Calculated properties

DFT (PBE) gives VTi2ZrSi2Ge2 in Pmm2 (1 + 1 superlattice) a formation energy of -0.42 eV per atom.
DFT (PBE) predicts that Ga3Al3As2Sb4 in Pm (1 + 1 superlattice) has a formation energy of -0.21 eV per atom.
rev-vdW-DF2 predicts that Th2SiGeTe2 in P4/mmm (1 + 1 superlattice) (remark: doubtful: it includes the strain energy of another functional's geometry) has a formation energy of -0.99 eV per atom.
vdW-DF-cx gives ZrHfCl8 in P2 (1 + 1 superlattice) a formation energy of -2.12 eV per atom.
PET-MAD-S 1.6 (machine-learned potential) gives TiZrSi2 in Pmn21 a formation energy of -0.88 eV per atom.
DFT (PBE) predicts that NiFeB2 in Amm2 (remark: doubtful: it includes the strain energy of another functional's geometry) has a formation energy of -0.28 eV per atom.
DFT (PBEsol) predicts that NbTaSi2C4 in P3m1 (2 + 2 superlattice) has a formation energy of 0.11 eV per atom.
DFT (PBE) predicts that Pb4TeSSe2 in P4mm (1 + 1 superlattice) (remark: doubtful: it includes the strain energy of another functional's geometry) has a formation energy of -0.47 eV per atom.
DFT (PBE) predicts that MgCdO2 in P-4m2 (remark: doubtful: it includes the strain energy of another functional's geometry) has a formation energy of -1.78 eV per atom.
MS2 gives a two-dimensional crystal of GeSb2Se4 (remark: doubtful: it includes the strain energy of another functional's geometry) a formation energy of -0.18 eV per atom.
DFT (PBEsol) predicts that LiNaAs2Se4 in Cm (2 + 2 superlattice) has a formation energy of -0.52 eV per atom.
DFT (PBE) gives WMoSe4 in P-6m2 (remark: doubtful: it includes the strain energy of another functional's geometry) a formation energy of -0.59 eV per atom.